Computed values

HSE06 hybrid DFT run on SrSiO3 (Pm-3m), (210) surface, ending in half a plane of SrO over SiO2, from the bulk band edges finished: electron affinity = 1.1 eV
r2SCAN meta-GGA run on zincblende cadmium telluride, diffusion of Te-site Cl via Te vacancies, singly positive (remark: The lowest form's or the saddle's largest moves, in the smaller cell and then in HSE06, add up to over 0.8 Å, so HSE06's value is less sure; this method missed its lab check) finished: migration barrier (in all three dimensions) = 1.57 eV
r2SCAN meta-GGA run on tetragonal MgRb3H5 (I4/mcm), neutral missing H atom, Wyckoff position 4c at (0, 0, 0), H-rich limit finished: unrelaxed formation energy = 1.11 eV, change of net moment = 1 μB
RPA+ on r2SCAN's orbitals run on wurtzite aluminum nitride, interstitial Cl diffusion, singly negative (remark: r2SCAN's barrier changed by +0.32 eV from the smaller supercell to the larger, so it may not be converged in the cell's size; this method missed its lab check) finished: migration barrier (within the (0 0 1) plane) = 1.22 eV
r2SCAN meta-GGA run on monoclinic Ta3Te4 (C2/m) finished: formation energy = -0.3 eV per atom
r2SCAN meta-GGA run on Ba3LaInO6 (R-3c), (10-11) surface, ending in half a plane of BaLa over O finished: surface energy = 1.1 J/m²
r2SCAN meta-GGA run on (1 1 0) trirutile magnesium tantalate surface, 2 O termination above O finished: tensile surface stress averaged over directions = 0.6 N/m
r2SCAN meta-GGA run on (1 0 0) orthorhombic AlGd surface (Pbcm), Al termination above Gd finished: outer atoms move out from slab middle (Al) = -0.31 Å